Calculated properties

[r2SCAN+rVV10] C29H28O4 (space group I-4): electrons per atom (filled shells, C 2p) = 2.8, band centre from the valence band top (filled shells, C 2p) = -4.70 eV, electrons per atom (filled shells, H 1s) = 0.7, band centre from the valence band top (filled shells, H 1s) = -5.51 eV, electrons per atom (filled shells, O 2p) = 4.2, band centre from the valence band top (filled shells, O 2p) = -4.51 eV
[r²SCAN] Au3Ag4Pd2 (space group C2/m): plasma frequency = 6.29 eV, rms Fermi velocity = 9.51 ×10⁵ m/s, resistivity times mean free path = 12.8 ×10⁻¹⁶ Ω m², lowest plasma frequency = 5.73 eV, highest plasma frequency = 6.70 eV, resistivity times mean free path along best axis = 11.7 ×10⁻¹⁶ Ω m²
[r2SCAN+U] Bi5V2O12 (space group C2): electron mass (along c) = 5.3 m_e, electron mass (along b) = 34 m_e
[r²SCAN] Cr3Sb(PO4)6 (space group P1), 121Sb Mössbauer spectrum: isomer shift against InSb (Sb) = 9.64 mm/s, quadrupole coupling (Sb) = -0.61 mm/s, field gradient Vzz (Sb) = 1.40 ×10²¹ V/m², field gradient's asymmetry (Sb) = 0.94
[r2SCAN shifted to the HSE06 gap] Sr2Sb2O2Se3 (space group C2/m): refractive index at long wavelengths = 3.20, electronic permittivity = 10.2, refractive index at 589 nm = 4.66, birefringence at long wavelengths = 1.356, birefringence at 589 nm = 3.529, onset of direct absorption at 1 per μm = 1.28 eV
[r²SCAN] Mg4Pt2AgAu (space group R-3m): bulk modulus = 106 GPa
[r²SCAN] CrV5 (space group Cmmm): site moments (Cr) = -1.15 μB
[r2SCAN+rVV10] Sn2NpMnS5 (space group Cmc21), Sn-119 Mossbauer data: mean isomer shift against CaSnO3 or SnO2 = 3.55 mm/s
[r²SCAN] Ni2Lu7Te2 (space group Imm2): magnetisation = 0.021 T, spin polarisation at Fermi level = 6 %
[r²SCAN] Rb3KRu2O8 (space group P-3m1): field gradient Vzz (K) = -1.91 ×10²¹ V/m², field gradient's asymmetry (K) = 0.00, quadrupole coupling size (K) = 2.79 MHz, highest NQR line (K) = 1.39 MHz, field gradient Vzz (Ru) = 0.80 ×10²¹ V/m², field gradient's asymmetry (Ru) = 0.01
[r2SCAN+rVV10] ScYBa2Te5 (space group Cmc21): nearest neighbours (Sc–Te) = 2.75 Å, nearest neighbours (Y–Te) = 3.08 Å, nearest neighbours (Ba–Te) = 3.38 Å
[r²SCAN] TiLiK2P2 (space group Ibam): computed band gap = 0.7 eV
[r2SCAN+rVV10 shifted to the HSE06 gap] Pb2SrGeTe4 (space group P2/m): refractive index at long wavelengths = 4.19, electronic permittivity = 17.5, refractive index at 589 nm = 5.80, birefringence at long wavelengths = 0.102, birefringence at 589 nm = 0.783, onset of direct absorption at 1 per μm = 1.38 eV
[r²SCAN] Pb3TlCs4F12 (space group Im-3m): interband ε2 (0.5 eV) = 0.00, interband ε2 (0.75 eV) = 0.00, interband ε2 (1 eV) = 0.16, interband ε2 (1.25 eV) = 2.6, interband ε2 (1.5 eV) = 0.96, interband ε2 (2 eV) = 0.11
[r2SCAN+U] NiCuAgF6 (space group P-1): volume = 13 Å³ per atom
[r²SCAN] AlBaGe3 (space group Fmm2): volume = 23 Å³ per atom